{"formula": "InGaZnO4 in the amorphous state", "case": "Zn atom (bonded to 4 O; to 5 O without the defect; 2.14 Å from the defect) at an O vacancy (charge +2; the missing O was bonded to 1 In, 1 Ga and 1 Zn; nearest metals Ga at 2.1 Å, Zn at 2.1 Å, In at 2.5 Å, Ga at 3.0 Å and Zn at 3.4 Å)", "xc": "HSE06 on r2SCAN geometries", "remark": "such values missed their lab check; a learned potential made the glass", "quadrupole coupling C_Q of ⁶⁷Zn [MHz]": -25.0}